Crystal  Symmetry  System  Functional  EA [eV]
RbCuC2  P4/mmm  (110) surface, 12.6 Å film  optB88-vdW  2.6
ordered Ga0.75Al0.25P0.75Sb0.25  R3m, rhombohedral  (11-20)-oriented surface, slab thickness = 7.9 Å  r2SCAN  4.0
ScCuSnS3  Cmc21, orthorhombic  (110)-oriented surface, slab thickness = 3.6 Å  r2SCAN+SOC  3.4
MgVO3  Cmcm  (010) surface, 10.1 Å film  r2SCAN+rVV10  3.6
TiSiO4  P-421m, tetragonal  (001)-oriented surface, slab thickness = 5.7 Å  LDA  5.2
Ag2HgSI2  Cmc21, orthorhombic  (100)-oriented surface, slab thickness = 20.3 Å  r2SCAN  4.3
TlGeI3  Pnma  (010) surface, 8.6 Å film  PBEsol  3.4
Mg3Hf2TiN6  C2/m, monoclinic  (100)-oriented surface, slab thickness = 6.6 Å  r2SCAN+D3(BJ)+SOC  2.9
double perovskite La2ZnTiO6  -  (010)-oriented surface, slab thickness = 5.6 Å  PBEsol  2.0
ZnSnPSb  Cc  (010) surface, 12.7 Å film  PBEsol  4.5
BiNbO4  Cmc21, orthorhombic  (110)-oriented surface, slab thickness = 11.3 Å  r2SCAN  3.7
MgCdZnTe3  -  (010)-cut slab, around 9 Å in thickness, indices relative to the ordered structure's axes, outermost Te exchanged for S  r2SCAN  3.9
MgHgS2  R-3m  (11-20) surface, 3.9 Å film  TASK  2.8
Ca2RuH6  Fm-3m  (111) surface, 8.2 Å film  HSE06  0.8
Sr2NH  R-3m, rhombohedral  (11-20)-oriented surface, slab thickness = 13.2 Å  PBEsol  1.4
Ga2AlB2As5  R3m  (11-20) surface, 3.7 Å film  HSEsol  3.8